Computed values

Within DLPNO-CCSD(T)/CBS//B3LYP-D4 plus ωB97M-V/SMD solvation with no outer waters and a literature proton hydration energy, the loss of H⁺ from the neutral complex [Ru(C2O4)(H2O)4] to give [Ru(C2O4)(OH)(H2O)3]⁻ in water (ligand, in any protonation state: oxalate) (remark: the same calculation in ωB97M-V/SMD missed its lab check; the method's mean absolute error on like measurements is 4.4 log units) is found to have a pKa (25 °C) of 13.8.
Within ωB97M-V/C-PCM//B3LYP-D4 with no outer waters and a literature proton hydration energy, the acid ionization of [Au(C3H4N2)(H2O)3]³⁺ in water to H⁺ and the conjugate base [Au(C3H4N2)(OH)(H2O)2]²⁺ (ligand, in any protonation state: pyrazole) (remark: the same calculation in ωB97M-V/SMD missed its lab check) is found to have a pKa (25 °C) of -28.1.
Within PBE0-D3(BJ)/SMD//B3LYP-D4 with no outer waters and a literature proton hydration energy, the formation of neutral [Co(C2H5O7P2)(H2O)3] plus H2O and H⁺ from the [Co(C2H6O7P2)(H2O)4]⁺ cation in water (ligand, in any protonation state: 1-hydroxyethane-1,1-diphosphonate) (remark: the same calculation in ωB97M-V/SMD missed its lab check; the method's mean absolute error on like measurements is 4.1 log units; a ligand is largely a radical, so the oxidation state is only formal) is found to have a pKa (25 °C) of -7.4.
Within LC-ωPBE-D3(BJ)/SMD//B3LYP-D4 with no outer waters and a literature proton hydration energy, aqueous H⁺ dissociation ([Ba(C3H2O4)(H2O)8] = [Ba(C3H2O4)(OH)(H2O)5]⁻ + 2 H2O + H⁺) (ligand, in any protonation state: malonate) (remark: the same calculation in ωB97M-V/SMD missed its lab check; the method's mean absolute error on like measurements is 4.1 log units) is found to have a pKa (25 °C) of 17.7.
Within r2SCAN-D4/SMD//B3LYP-D4 with no outer waters and a literature proton hydration energy, the aqueous equilibrium [Y(C2H7O7P2)(H2O)6]²⁺ + H2O ⇌ [Y(C2H6O7P2)(H2O)7]⁺ + H⁺ (ligand, in any protonation state: 1-hydroxyethane-1,1-diphosphonate) (remark: the same calculation in ωB97M-V/SMD missed its lab check; the method's mean absolute error on like measurements is 4.0 log units) is found to have a pKa (25 °C) of -2.3.
Within ωB97M-V/SMD//B3LYP-D4 with 12 explicit outer waters, the dissociation of [Cr(C6H4O2)(H2O)4]⁺ into [Cr(C6H4O2)(OH)(H2O)3] and H⁺ in aqueous solution (ligand, in any protonation state: catecholate) (remark: this method missed its lab check; the method's mean absolute error on like measurements is 1.6 log units) is found to have a pKa (25 °C) of 6.3 and a ΔG°_rxn(25 °C) of 36.1 kJ/mol.
the formation of [Zr(HPO4)(OH)(H2O)4]⁺(aq) from [Zr(H2PO4)(OH)(H2O)6]²⁺(aq) with release of H⁺ and 2 H2O into solution (ligand, in any protonation state: phosphate) was studied in LC-ωPBE-D3(BJ)/SMD//B3LYP-D4 with no outer waters and a literature proton hydration energy (remark: the same calculation in ωB97M-V/SMD missed its lab check; the method's mean absolute error on like measurements is 4.1 log units), where its pKa (25 °C) equals -5.6.
Within PBE0-D3(BJ)/SMD//B3LYP-D4 with no outer waters and a literature proton hydration energy, the loss of H⁺ from the neutral complex [Zr(C2H4NO2)2(OH)2(H2O)] to give [Zr(C2H4NO2)2(OH)3]⁻ in water (ligand, in any protonation state: glycinate) (remark: the same calculation in ωB97M-V/SMD missed its lab check; the method's mean absolute error on like measurements is 4.1 log units) is found to have a pKa (25 °C) of 7.7.